| formula | case | functional | remark | segregation energy relative to a substitutional site in bulk Mo (negative = favorable segregation) [eV] |
|---|---|---|---|---|
| Fe at the Σ3 (112)[1-10] symmetric tilt grain boundary in bcc Mo | substituting for Mo 1.4 Å from the boundary plane, one solute atom per 0.73 nm² | DFT (r2SCAN) | this method missed its lab check | -0.13 |